Computed values

## Zr$_{3}$O (#167), S$_{O}$ defect, 1 out of 8
MS0 results
density of states within about 0.4 eV of the Fermi level: 0.573 states/eV per atom

## L12 Ni$_{3}$Mn (#221), W$_{Ni}$ defect, 1 out of 24
r2SCAN results
density of states within about 0.4 eV of the Fermi level: 0.638 states/eV per atom
spin polarisation near the Fermi level: -22.29 %
largest spin moment on one atom: 3.566 μB

## SnCuAg$_{2}$Se$_{4}$ (#121), Se$_{Sn}^{×}$ defect, 32-atom supercell
mBEEF results
density of states within about 0.4 eV of the Fermi level: 0.510 states/eV per atom

## Au3F8 (P21/c), O substituting for F (site 1 of 4), 6.25% O
HISS results
density of states within about 0.4 eV of the Fermi level: 0.128 states/eV per atom

## Al$_{3}$ZnCa$_{3}$Ge$_{2}$ (#189), V$_{Ca}^{×}$ defect, 27-atom supercell
r2SCAN results
density of states within about 0.4 eV of the Fermi level: 0.239 states/eV per atom

## AuPt$_{3}$ (#12), Ag$_{Au}$ defect, 1 out of 9
PBEsol results
density of states within about 0.4 eV of the Fermi level: 1.152 states/eV per atom

## BiPd$_{6}$O$_{8}$ (#225), V$_{Pd}^{×}$ defect, 30-atom supercell
HSE06 results
density of states within about 0.4 eV of the Fermi level: 0.018 states/eV per atom

## Pd$_{5}$MgTe (#123), I$_{Te}$ defect, 1 out of 4
r2SCAN results
density of states within about 0.4 eV of the Fermi level: 0.324 states/eV per atom

## Zn$_{3}$Au$_{4}$Sc (#123), V$_{Zn}^{×}$ defect (site 3 of 3), 32-atom supercell
HISS results
density of states within about 0.4 eV of the Fermi level: 0.294 states/eV per atom

## In$_{3}$Ga$_{2}$BAsSb$_{5}$ (#25)
r2SCAN results
density of states within about 0.4 eV of the Fermi level: 0.056 states/eV per atom
energy of mixing from Ga2B4AsSb5 and Ga2In4AsSb5 in the Pmm2 structure: 64.73 meV/atom

## MoNbTi$_{2}$Se$_{8}$ (#1), S$_{Se}$ defect (site 1 of 4), 1 out of 32
LDA results
density of states within about 0.4 eV of the Fermi level: 0.550 states/eV per atom

## GaFe$_{3}$ (#223)
PBEsol results
density of states within about 0.4 eV of the Fermi level: 0.735 states/eV per atom
spin polarisation near the Fermi level: -5.18 %
largest spin moment on one atom: 2.223 μB
observed: GaFe3 (Fm-3m): ordered moment = 2.18 μB (for Fe, 298 K, site D)

## V$_{5}$B$_{2}$C (#140)
HSE06 results
density of states within about 0.4 eV of the Fermi level: 0.319 states/eV per atom

## Sc$_{6}$SiS$_{5}$ (#12)
PBEsol results
density of states within about 0.4 eV of the Fermi level: 0.426 states/eV per atom

## NbTa$_{4}$Ti$_{2}$ (#2)
HSE06 results
density of states within about 0.4 eV of the Fermi level: 1.024 states/eV per atom

## Sc2NbB6 (P6/mmm), neutral B vacancy, 27-atom cell
r2SCAN results
density of states within about 0.4 eV of the Fermi level: 0.261 states/eV per atom

## Mo$_{3}$NbTa$_{2}$ (#123), Mo$_{Ta}^{×}$ defect, 24-atom supercell
HSE06 results
density of states within about 0.4 eV of the Fermi level: 0.583 states/eV per atom

## PdPt$_{5}$V$_{4}$ (#123)
r2SCAN results
density of states within about 0.4 eV of the Fermi level: 0.746 states/eV per atom

## Ga$_{4}$Zn$_{3}$NiSr$_{2}$ (#21), Pb$_{Ga}$ defect (site 1 of 3), 1 out of 12
PBEsol results
density of states within about 0.4 eV of the Fermi level: 0.474 states/eV per atom

## PtY$_{4}$Se$_{2}$S (#10), La$_{Y}$ defect (next to 2 Pt, 1 S and 3 Se), 1 out of 16
mBEEF results
density of states within about 0.4 eV of the Fermi level: 0.541 states/eV per atom

## Ag$_{4}$YMg$_{6}$ (#187), In$_{Mg}$ defect (13-fold site), 1 out of 18
HSE06 results
density of states within about 0.4 eV of the Fermi level: 0.371 states/eV per atom

## Ni$_{2}$Co$_{3}$CuS$_{8}$ (#160), Cu$_{Co}^{×}$ defect, 28-atom supercell
HSEsol results
density of states within about 0.4 eV of the Fermi level: 0.279 states/eV per atom

## SnHgCu$_{2}$Se$_{2}$Te$_{2}$ (#5), In$_{Sn}$ defect, 25% In substitution
r2SCAN results
density of states within about 0.4 eV of the Fermi level: 0.293 states/eV per atom

## NbSi (#198)
TM results
density of states within about 0.4 eV of the Fermi level: 0.492 states/eV per atom

## ordered Ba$_{0.5}$Ca$_{0.5}$Mg$_{2}$Bi$_{2}$ (#65)
PBEsol results
density of states within about 0.4 eV of the Fermi level: 0.131 states/eV per atom

## Ir3Cu (C2/m), neutral Cu-on-Ir antisite (next to 4 Cu and 8 Ir), 36-atom cell
PBEsol results
density of states within about 0.4 eV of the Fermi level: 0.948 states/eV per atom

## In$_{2}$FeTi$_{6}$ (#189)
TM results
density of states within about 0.4 eV of the Fermi level: 1.181 states/eV per atom

## V$_{7}$Ti$_{6}$ (#166), v$_{Ti}^{×}$ defect (14-fold site), 52-atom supercell
HSE06 results
density of states within about 0.4 eV of the Fermi level: 1.275 states/eV per atom

## Co$_{5}$LaP$_{3}$ (#63), As$_{P}$ defect (6-fold site), 1 out of 12
optPBE-vdW results
density of states within about 0.4 eV of the Fermi level: 0.803 states/eV per atom

## Ti$_{3}$Hf$_{2}$C$_{4}$ (#12), B$_{C}$ defect (next to 1 Hf and 5 Ti), 1 out of 12
N12 results
density of states within about 0.4 eV of the Fermi level: 0.303 states/eV per atom

## InPd$_{14}$Zr (#123)
TM results
density of states within about 0.4 eV of the Fermi level: 1.061 states/eV per atom

## BiRhBa$_{2}$N (#123), O$_{N}$ defect, 1 out of 6
PBEsol results
density of states within about 0.4 eV of the Fermi level: 0.463 states/eV per atom